Computed values

hexafluorobutadiene adsorbed on α-cristobalite SiO2(101) with 2.4 OSiMe3 and 2.4 OH per nm², intact molecule, surface coverage 0.61 nm^-2
functional: RPBE-D3//r2SCAN+rVV10
remark: not checked against measurements; one of several forms of this termination; at best metastable, as a reacted form is lower in r2SCAN+rVV10
adsorption energy, negative when adsorption is favourable: -0.33 eV